HSE run on α-aluminum(III) oxide, Va_O-F_O associate, charge 0, spin 1/2, about C1 symmetry, nucleus: Al with 3 O at 1.87 to 2.05 Å, with the most spin (remark: the isotropic part lacks core polarization) finished: smallest-magnitude principal value of the ²⁷Al hyperfine tensor = 59.6 MHz, aluminum-27 A-tensor principal value ranked second by magnitude = 64.6 MHz, largest-magnitude principal value of the ²⁷Al hyperfine tensor = 162 MHz
HSE run on aluminium nitride, Al_N, charge 0, spin 1, about C3v symmetry, nucleus: Al with 3 N at 1.90 Å and 1 Al at 2.29 Å, 2.29 Å from the atom with the most spin (remark: the isotropic part lacks core polarization) finished: smallest-magnitude principal value of the ²⁷Al hyperfine tensor = -18.3 MHz, aluminum-27 A-tensor principal value ranked second by magnitude = -18.3 MHz, largest-magnitude principal value of the ²⁷Al hyperfine tensor = -21.2 MHz